First-principles data

r2SCAN-D4//ωB97X-D3(BJ) run on dissociative electron attachment to gas-phase HfF4(THF) yielding HfF4⁻ and tetrahydrofuran, thf: tetrahydrofuran (remark: not checked against measurements) finished: thermodynamic threshold energy at 0 K = 0.59 eV